First-principles data

| formula | space group | system | method | result |
|---|---|---|---|---|
| NiSb | P63/mmc | on the lattice of NiAs | DFT (PBEsol) | orientation-averaged ρλ product 9.582 10⁻¹⁶ Ω m²; basal-plane ρλ 9.213 10⁻¹⁶ Ω m²; ρ × λ parallel to the c axis 10.42 10⁻¹⁶ Ω m² |
| tetragonal NiRhAl₂ | P4/mmm, #123 | - | DFT (PBEsol) | orientation-averaged ρλ product 11.04 10⁻¹⁶ Ω m²; basal-plane ρλ 11.56 10⁻¹⁶ Ω m²; ρ × λ parallel to the c axis 10.13 10⁻¹⁶ Ω m²; VRH Poisson's ratio 0.305; longitudinal sound speed in the polycrystalline material 6.518 km s⁻¹; shear sound speed (polycrystalline) 3.452 km s⁻¹ |
| tetragonal TiTaAl₂ | I4/mmm, #139 | - | DFT (PBEsol) | orientation-averaged ρλ product 10.39 10⁻¹⁶ Ω m²; basal-plane ρλ 10.54 10⁻¹⁶ Ω m²; ρ × λ parallel to the c axis 10.12 10⁻¹⁶ Ω m²; VRH Poisson's ratio 0.282 |
| hexagonal ordered NbAs₀.₅P₀.₅ | P6̄m2, #187 | - | DFT (PBEsol) | orientation-averaged ρλ product 47.72 10⁻¹⁶ Ω m²; basal-plane ρλ 63.09 10⁻¹⁶ Ω m²; ρ × λ parallel to the c axis 32.09 10⁻¹⁶ Ω m²; VRH Poisson's ratio 0.245; longitudinal sound speed in the polycrystalline material 6.763 km s⁻¹; shear sound speed (polycrystalline) 3.933 km s⁻¹ |
| gray antimony (Sb) | - | +2% equibiaxial strain in (101̄0), other strain components zero | DFT (PBE) | orientation-averaged ρλ product 113.7 10⁻¹⁶ Ω m²; energy difference ΔE with respect to the unstrained lattice 6.192 meV per atom; half-trace of the in-plane stress tensor (compression negative) 1.429 GPa |
| NbCo2Al | P4/mmm | - | DFT (PBEsol) | orientation-averaged ρλ product 8.073 10⁻¹⁶ Ω m²; basal-plane ρλ 8.000 10⁻¹⁶ Ω m²; ρ × λ parallel to the c axis 8.225 10⁻¹⁶ Ω m²; VRH Poisson's ratio 0.296; longitudinal sound speed in the polycrystalline material 6.577 km s⁻¹; shear sound speed (polycrystalline) 3.542 km s⁻¹ |
| TaCoNiAl | P4mm | on the lattice of TaRuNiAl | DFT (PBEsol) | orientation-averaged ρλ product 7.898 10⁻¹⁶ Ω m²; basal-plane ρλ 7.226 10⁻¹⁶ Ω m²; ρ × λ parallel to the c axis 9.703 10⁻¹⁶ Ω m² |
| hexagonal MgCu₂ | P6/mmm, #191 | using the LaCu₂ cell parameters | DFT (r2SCAN) | orientation-averaged ρλ product 10.03 10⁻¹⁶ Ω m²; basal-plane ρλ 8.812 10⁻¹⁶ Ω m²; ρ × λ parallel to the c axis 13.84 10⁻¹⁶ Ω m²; VRH Poisson's ratio 0.242; longitudinal sound speed in the polycrystalline material 2.214 km s⁻¹; shear sound speed (polycrystalline) 1.292 km s⁻¹ |
| tetragonal NiIr₃ | P4/mmm, #123 | - | DFT (PBEsol) | orientation-averaged ρλ product 4.848 10⁻¹⁶ Ω m²; basal-plane ρλ 4.532 10⁻¹⁶ Ω m²; ρ × λ parallel to the c axis 5.637 10⁻¹⁶ Ω m²; VRH Poisson's ratio 0.260; longitudinal sound speed in the polycrystalline material 5.482 km s⁻¹; shear sound speed (polycrystalline) 3.123 km s⁻¹ |
| tetragonal AgAl₃ | I4/mmm, #139 | - | DFT (PBEsol) | orientation-averaged ρλ product 6.730 10⁻¹⁶ Ω m²; basal-plane ρλ 6.481 10⁻¹⁶ Ω m²; ρ × λ parallel to the c axis 7.292 10⁻¹⁶ Ω m²; VRH Poisson's ratio 0.371; longitudinal sound speed in the polycrystalline material 5.140 km s⁻¹; shear sound speed (polycrystalline) 2.325 km s⁻¹ |
| NbW3 | P4/mmm | - | DFT (PBEsol) | orientation-averaged ρλ product 9.029 10⁻¹⁶ Ω m²; basal-plane ρλ 9.109 10⁻¹⁶ Ω m²; ρ × λ parallel to the c axis 8.872 10⁻¹⁶ Ω m²; VRH Poisson's ratio 0.304; longitudinal sound speed in the polycrystalline material 5.249 km s⁻¹; shear sound speed (polycrystalline) 2.787 km s⁻¹ |
| trigonal TiVCN | P3m1, #156 | - | DFT (PBEsol) | orientation-averaged ρλ product 17.23 10⁻¹⁶ Ω m²; basal-plane ρλ 23.41 10⁻¹⁶ Ω m²; ρ × λ parallel to the c axis 11.28 10⁻¹⁶ Ω m²; VRH Poisson's ratio 0.281; longitudinal sound speed in the polycrystalline material 9.431 km s⁻¹; shear sound speed (polycrystalline) 5.209 km s⁻¹ |